First-principles data

With r²SCAN+rVV10, we obtain for P4_2/mnm ZnSb2O6(100) covered by Pm-3m BaMoO3(100) a shortest distance across of 1.71 Å and an interface dipole of -2.60 eV.
Calculations on monolayer MoSSe (S side down) on Hf(10-10) with r²SCAN+rVV10 with HSE06 band edges (remark: the sheet didn't stay whole; this method failed a lab check: a barrier's change between two contacts, against spectra) yield an electron barrier of 1.213 eV and a hole barrier of 0.734 eV.
Calculations on the Pnnm CaBr2(100)/P2_1/c Ba3As14(011) heterointerface with r²SCAN+rVV10 with HSE06 band edges yield a valence offset (film less substrate) of -2.58 eV and a conduction offset (film less substrate) of 1.55 eV.
Calculations on I4/mmm Ba2ZnN2(001) covered by P4/nmm LaCuOS(001) with r²SCAN+rVV10 yield a work of separation of 2.13 J/m², a shortest distance across of 1.90 Å and an interface dipole of 2.63 eV.
With r²SCAN+rVV10 with HSE06 band edges, we obtain for Ba(110) on a Nb2O5(111) substrate an electron barrier of 0.27 eV.
With HSE06, we obtain for the F-43m GaSb(100)/P-4m2 InGaAs2(001) [zincblende (100)] heterointerface, coincidence cell 4 (remark: not checked against measurements) a valence offset (film less substrate) of 0.55 eV and a conduction offset (film less substrate) of 0.62 eV.
Calculations on R-3m PdCoO2(01-12) on Pnma MoO3(100) with r²SCAN+rVV10 with HSE06 band edges (remark: this method failed a lab check: a barrier's change between two metals on one substrate) yield an electron barrier of 0.26 eV and a hole barrier of 2.94 eV.
Calculations on RuZr on amorphous Al2O3 with r2SCAN (remark: a learned potential made the glass; this method failed a lab check: effective work function on HfO₂) yield an effective work function of 3.667 eV.
Calculations on Imma SiB3(010) covered by I4/mmm WSi2(101) with r²SCAN+rVV10 yield a shortest distance across of 2.08 Å and an interface dipole of -0.77 eV.
Calculations on Fm-3m Pd(111)/R-3m MgCN2(01-12) with r²SCAN+rVV10 with HSE06 band edges (remark: this method failed a lab check: a barrier's change between two metals on one substrate) yield an electron barrier of 3.00 eV and a hole barrier of 2.02 eV.
With r²SCAN with hybrid band edges, we obtain for Be0.6La0.4O1.03N0.11/GaN (remark: a learned potential made the glass) a hole barrier of 0.181 eV.
Calculations on the Pbca HfO2(011)/P3_121 GeO2(10-10) heterointerface with r²SCAN+rVV10 with HSE06 band edges yield a valence offset (film less substrate) of 0.66 eV and a conduction offset (film less substrate) of 1.24 eV.
With r2SCAN, we obtain for the crystalline Ta3HfC4–Al2O3 interface, with 4.5 O/nm² at the interface (remark: a learned potential made the glass) a work function of the parted electrode of 4.797 eV.
With r²SCAN with HSE06 band edges, we obtain for the crystalline WN–Al2O3 interface (remark: a learned potential made the glass; doubtful) a hole barrier of 3.551 eV.
Calculations on Pnma Ni2Ge(001) on Pca21 ZrO2(210) with r²SCAN+rVV10 (remark: this method failed a lab check: work of separation) yield a work of separation of 1.58 J/m².
Calculations on C2/m Zn2V2O7(021) covered by Fm-3m TiN(100) with r²SCAN+rVV10 (remark: this method failed a lab check: work of separation) yield a work of separation of 1.41 J/m².
Calculations on the P6_3/mmc CuAlO2(11-20)/Pca2_1 HfO2(210) heterointerface with r²SCAN+rVV10 with HSE06 band edges yield a valence offset (film less substrate) of 1.79 eV and a conduction offset (film less substrate) of -0.75 eV.
With r²SCAN with HSE06 band edges, we obtain for the Hf4CuSi4/SiGe(110) interface (remark: this method failed its lab check) an electron barrier of 0.47 eV and a hole barrier of 0.56 eV.
With r²SCAN+rVV10, we obtain for I4/mmm Ba4As2O(001) covered by Pmc2_1 AlGaN2(010) [wurtzite (10-10)] a work of separation of 1.65 J/m², a shortest distance across of 2.48 Å and an interface dipole of 1.97 eV.
Calculations on monolayer W0.5Mo0.5Te2 stacked on monolayer MoSe2 with r²SCAN+rVV10 yield a binding energy of 17.39 meV/Å², a spacing of 3.695 Å and an interface dipole of -0.096 eV.
With r²SCAN with HSE06 band edges, we obtain for the Na/3C-SiC(110) interface (remark: this method failed its lab check) an electron barrier of 0.79 eV and a hole barrier of 1.43 eV.
With r²SCAN+rVV10, we obtain for Cmcm Ta3N5(110) covered by P-3m1 Ti2O(10-10) (remark: this method failed a lab check: work of separation) a work of separation of 4.18 J/m².
Calculations on the crystalline Ir3Os–ZrO2 interface with r2SCAN (remark: a learned potential made the glass; this method failed its lab check) yield an effective work function of 4.963 eV.
Calculations on the Ga0.5625In0.4375Sb/In0.125Al0.75Ga0.125Sb heterojunction on a (001) In0.375Ga0.625Sb substrate with HSE06+SOC yield an electron barrier from the first layer into the second of 0.740 eV, a hole barrier from the first layer into the second of 0.322 eV, a computed first layer's gap of 0.251 eV and a computed second layer's gap of 1.313 eV.